1. Ag3Cu3Ti4 in Amm2: DFT-r2SCAN (remark: not the ground state) enthalpy of formation 0.05 eV/atom